Calculated properties

compound & space group & system & method & remark & result \\
\hline
SrBeSbH & P3m1 & substitutional As on the Sb site, 1 in 9 & HSE & doubtful: it includes the strain energy of another functional's geometry & substitution energy E$_{sub}$ -0.3 eV \\
Zr$_4$GeP$_2$ & P2$_1$/m & neutral antisite Zr on the Ge sublattice, 28-atom cell & r²SCAN & - & mean radial displacement of the defect's first coordination shell (positive outward) 0.080 angstrom; max. displacement of host atoms 0.152 angstrom \\
CdZnTe2 & P1 & Al substituting for Zn (site 1 of 3), 1 in 6 & GGA-PBEsol & doubtful & substitution energy E$_{sub}$ 0.9 eV \\
Ag$_7$Cu$_2$ & C2/m & neutral Ag-site vacancy (site 4 of 4), 27-atom cell & OFR2 & - & density of states within about 0.4 eV of the Fermi energy 0.269 states/eV per atom \\
ScCu$_4$In$_3$O$_8$ & P2/m & neutral In-site vacancy (site 2 of 3), 32-atom cell, from the pure elements & r²SCAN & - & energy of formation 6.4 eV \\
HfZrGa$_2$ & C2 & neutral interstitial O atom, 32-atom cell & r²SCAN+rVV10 & - & density of states within about 0.4 eV of the Fermi energy 0.451 states/eV per atom \\
(11$\bar{2}$0)-oriented Mg$_4$Pd$_3$Au surface & R$\bar{3}$m & 11.2 Å film & r²SCAN & - & average distance from each atom to its closest neighbor 2.693 angstrom; slab thickness d between the centres of the outermost atoms 9.216 angstrom; min. internuclear distance 2.616 angstrom \\
(110)-oriented SrSc$_4$Zn$_5$ surface & P4/mmm & 7.2 Å film & GGA-PBEsol & - & density of states within about 0.2 eV of the Fermi energy 0.925 states/eV per atom \\
Ag$_3$Te & Pm$\bar{3}$m & neutral Te-site vacancy, 32-atom cell & GGA-PBEsol & - & density of states within about 0.4 eV of the Fermi energy 0.265 states/eV per atom \\
(110)-oriented K$_2$PuCl$_6$ surface & C2/m & 11.7 Å film & r²SCAN & doubtful: the cells may be in different spin or electronic states, so their differences needn't come from the stated change & maximum spin magnetic moment on a single atom 4.332 Bohr magnetons \\
Hf$_3$N$_2$O$_3$ & Cm & substitutional Se on the N site (site 1 of 4), 1 in 8 & PET-OMat-S+D3(BJ) (machine-learned potential) & - & substitution energy E$_{sub}$ 3.4 eV \\
(101)-oriented Pd$_3$ZnIn$_2$ surface & P4/mmm & 12.0 Å film & r²SCAN & - & density of states within about 0.2 eV of the Fermi energy 0.357 states/eV per atom \\
(100)-oriented BaCaCdSb$_2$ surface & Cmc2$_1$ & 9.4 Å film & HSE12s & - & computed minimum direct band gap 1.146 eV \\
(100)-oriented KMnCl$_3$ surface & P4/mbm & 10.3 Å film & HSE & not the ground state & computed E$_g$ 4.1 eV \\
BaNiGe & Cmce & - & r²SCAN & - & lattice constant a 10.07 angstrom; b-axis length 7.745 angstrom; c-axis length 7.746 angstrom; density 5.907 g/cm3; average distance from each atom to its closest neighbor 2.633 angstrom; min. internuclear distance 2.270 angstrom \\
B3 ZnO & - & substitutional Fe on the Zn site, 1 in 16 & GGA-PBEsol & - & substitution energy E$_{sub}$ 1.3 eV \\
MnFeGa$_{12}$ & Amm2 & substitutional Al on the Ga site (next to 1 Fe and 10 Ga), 1 in 24 & HSE & doubtful: the cells may differ in a second way, such as a distortion that only some of them made, so their differences needn't come from the stated change & density of states within about 0.4 eV of the Fermi energy 0.219 states/eV per atom \\
ordered BeAl$_{0.5}$Ga$_{0.5}$SiN$_3$ & No. 1 & - & r²SCAN & - & enthalpy of formation -1.3 eV atom⁻¹ \\
NbIrCo$_2$ & P4/mmm & substitutional Fe on the Co site, 1 in 16 & GGA-PBEsol & - & substitution energy E$_{sub}$ 0.2 eV \\
LiH3NI & P21 & neutral H vacancy (site 1 of 3), 24-atom cell & r²SCAN+D3(BJ) & - & mean radial displacement of the defect's first coordination shell (positive outward) 0.016 angstrom; max. displacement of host atoms 1.035 angstrom \\
Cu$_4$ZnCdSn$_2$S$_8$ & C2 & - & PET-MAD-S 1.6 (machine-learned potential) & - & atomic volume 21 Å^3/atom \\
(110)-oriented B2 ScZn surface & Pm$\bar{3}$m & 14.0 Å film & r²SCAN+rVV10 & - & work function φ 4.0 eV \\
YFe$_4$Ge$_2$ & P4$_2$/mnm & - & PET-OMat-S (machine-learned potential) & - & atomic volume 14 Å^3/atom \\
(11$\bar{2}$0)-oriented LiAuH$_2$ surface & R$\bar{3}$m & 4.7 Å film & GGA-PBEsol & - & CBM depth below vacuum 3.5 eV \\
Pt2GaSi & P21/m & - & r²SCAN & - & lattice constant a 5.583 angstrom; b-axis length 3.541 angstrom; c-axis length 6.256 angstrom \\
Hf3C2Sn & P63/mmc & Bi substituting for Sn, 1 in 6 & r²SCAN+SOC & doubtful: it includes the strain energy of another functional's geometry & substitution energy E$_{sub}$ 0.9 eV \\
(100)-oriented VPd surface & Pnma & 4.6 Å film & HSE & doubtful: it includes the strain energy of another functional's geometry & γ$_{surf}$ 1.4 J/m^2 \\
(11$\bar{2}$0)-oriented AlB$_3$N$_4$ surface & R3m & 4.0 Å film & BEEF-vdW & - & CBM depth below vacuum 4.6 eV \\
InGa3PAs3 & R3m & (11-20) surface, 6.1 Å film & SOGGA & doubtful: it includes the strain energy of another functional's geometry & γ$_{surf}$ 0.7 J/m^2 \\
Cu$_2$ZrS$_3$ & - & neutral S-site vacancy (next to 2 Cu and 2 Zr) in a sheet, 36-atom cell & mTASK & doubtful & CBM depth below vacuum 4.0 eV \\
Sc$_6$Al$_2$O & Fm$\bar{3}$m & - & LDA & - & density of states within about 0.4 eV of the Fermi energy 0.960 states/eV per atom \\
Nb$_3$WV$_2$C$_6$ & Pm & neutral Nb-site vacancy (site 2 of 3), 24-atom cell & r²SCAN+D3(BJ)+SOC & - & density of states within about 0.4 eV of the Fermi energy 0.367 states/eV per atom \\